DFT results

| formula | symmetry | case | method | result |
|---|---|---|---|---|
| TaNb2N3 | Amm2 | (010) surface, 7.3 Å film | DFT-PBEsol | mean distance to the nearest neighbour 2.130 Å; distance between the film's outermost nuclei 5.698 Å; shortest distance between two atoms 2.037 Å |
| L10 NiCu | - | (101) slab, 10.0 Å film | PET-MAD-S 1.6 (machine-learned potential) | surface energy 1.98 J/m² |
| MoSeTe | P6_3mc | free-standing 2D crystal, 2 layers | r²SCAN+rVV10 | mean distance to the nearest neighbour 2.602 Å; height between the outermost atoms 10.30 Å; mean spacing of the layers 6.840 Å |
| CdZn4O5 | Cm | - | DFT-PBE | formation energy -1.31 eV per atom |